Ga4Ag3InS8 [P4/m, #83] by HSE06 (remark: doubtful: it includes the strain energy of another functional's geometry) => alloy formation enthalpy from the I4/mcm parent compounds InGaS2 and AgGaS2 26.5 meV atom⁻¹
InAgGa2S4 [I4/m] by PBEsol => alloy formation enthalpy from the I4/mcm parent compounds InGaS2 and AgGaS2 11.17 meV atom⁻¹